* C40 MoSi2: HSE06 computed VBM–CBM gap 0.56 eV
* CaFH [F-43m], fixed CdHF cell: GW (G0W0@PBE) computed VBM–CBM gap 8.04 eV
* CN2NbZr2 [P3m1]: optB88-vdW computed VBM–CBM gap 0.00 eV
* GaGeTa3V3 [R3], pressure: 5 GPa: GGA-PBE computed VBM–CBM gap 0.00 eV